First-principles data

## Ba2MnTiO6 [R-3m]
r2SCAN results
crystal density: 6.06 g/cm3
cohesive energy per atom: 5.90 eV/atom

## Tl2MnFeS4 [C2]
r2SCAN results
crystal density: 5.40 g/cm3
signed distance to the hull of all other phases (positive above): 36 meV per atom
cohesive energy per atom: 3.61 eV/atom

## orthorhombic TlInO2F2 [F222, no. 22]
r2SCAN results
crystal density: 8.04 g/cm3
cohesive energy per atom: 3.83 eV/atom

## rock-salt LaSb
PBE results
crystal density: 6.16 g/cm3
signed distance to the hull of all other phases (positive above): -217 meV per atom
cohesive energy per atom: 4.74 eV/atom
electronic DOS g(E_F): 0.12 per eV per atom
experimental value: cohesive energy 913 kJ/mol (heats of formation)

## hexagonal perovskite BaNiO3
PBE+U results
crystal density: 5.95 g/cm3

## tetragonal cesium cadmium arsenide (CsCd4As3) [P4/mmm, no. 123]
r2SCAN results
crystal density: 5.97 g/cm3
signed distance to the hull of all other phases (positive above): -18 meV per atom

## orthorhombic rubidium tantalum sulfide (RbTaS3) [Cmc21, no. 36]
r2SCAN results
crystal density: 4.11 g/cm3
signed distance to the hull of all other phases (positive above): -33 meV per atom
cohesive energy per atom: 4.85 eV/atom

## RbLiSe [P4/nmm]
PBE results
crystal density: 3.49 g/cm3
signed distance to the hull of all other phases (positive above): -24 meV per atom
cohesive energy per atom: 2.86 eV/atom

## orthorhombic francium cobalt oxide (Fr2CoO3) [Cmcm, no. 63]
r2SCAN+U results
crystal density: 6.49 g/cm3
signed distance to the hull of all other phases (positive above): 17 meV per atom

## ZrV2 [P63/mmc]
r2SCAN results
crystal density: 6.28 g/cm3
signed distance to the hull of all other phases (positive above): 48 meV per atom
cohesive energy per atom: 4.96 eV/atom
electronic DOS g(E_F): 1.14 per eV per atom
experimental value: ZrV2 (Fd-3m): density 6.4 g/cm³

## orthorhombic lithium uranium oxide (LiU3O8) [Amm2, no. 38]
r2SCAN results
crystal density: 8.22 g/cm3
signed distance to the hull of all other phases (positive above): 0 meV per atom
cohesive energy per atom: 6.78 eV/atom

## monoclinic barium bismuth arsenide (BaBiAs2) [C2/m, no. 12]
r2SCAN results
crystal density: 6.58 g/cm3
signed distance to the hull of all other phases (positive above): 32 meV per atom
cohesive energy per atom: 3.22 eV/atom
electronic DOS g(E_F): 0.10 per eV per atom

## ZnZrF6 [Fm-3m]
r2SCAN results
crystal density: 3.44 g/cm3
cohesive energy per atom: 5.04 eV/atom

## CsTiI3 [P63/mmc]
r2SCAN+rVV10 results
crystal density: 4.80 g/cm3
signed distance to the hull of all other phases (positive above): -38 meV per atom
cohesive energy per atom: 3.32 eV/atom

## tetragonal V5N2H4 [I4/mmm, no. 139]
PBE results
crystal density: 5.50 g/cm3
signed distance to the hull of all other phases (positive above): 62 meV per atom
cohesive energy per atom: 4.76 eV/atom
electronic DOS g(E_F): 0.65 per eV per atom

## NaUO3Br [Cmcm], no spin
r2SCAN results
crystal density: 5.58 g/cm3
cohesive energy per atom: 5.47 eV/atom